Crystal  Symmetry  Case  Functional  Remark  Result
F-terminated amorphous SiO<sub>2</sub> (4.1 F nm⁻²)  -  B atom (in BCl2; bonded to 2 Cl, and to O of the surface) of reacted BCl3 (split into BCl2 (on O) and Cl (on Si)), adsorption density 0.69 nm⁻²  r²SCAN on r²SCAN+rVV10 geometries  one small patch, and a learned potential made the glass; the surface is metastable, as it has a lower form; other products may be lower  ground-state Bader charge of B 2.18 e; atoms-in-molecules (AIM) charge on B with the core vacancy present and its charge counted 1.20 e; Bader electrons gained by the adsorbate upon core-hole creation (overestimates the charge transfer) 0.45
zinc blende boron nitride  -  point defect O<sub>N</sub>, charge +1, atom: B with 3 N at 1.53 Å and 1 O at 1.65 Å, 1.6 Å from the defect  r2SCAN  -  ground-state Bader charge of B 2.23 e; change in B Bader charge relative to the perfect crystal 0.04 e
SiC  P63mc  B on Si's site at the single Shockley stacking fault (3,1) on (0001), 4H polytype, Zhdanov numbers counted towards the Si face, charge -1  r²SCAN (VASP)  -  Bader charge of B at the site nearest the fault plane 1.8 e; distance from B on the site closest to the fault plane to its nearest C neighbor 1.764 Å; B off-site displacement (site nearest the fault plane) 0.00 Å; Bader charge of B far from the fault 1.8 e; d<sub>min</sub>(B–C) far from the fault 1.765 Å; off-center displacement of B far from the fault 0.00 Å